DFT results

inverse spinel Mg2SnO4 (Imma), ion: Mg, by: vacancy by the learned potential PET-MAD (on structures that it relaxed and DFT didn't) -> Mg vacancy migration barrier from a machine-learned potential 0.51 eV, Mg vacancy migration barrier for 3D diffusion (machine-learning potential) 0.93 eV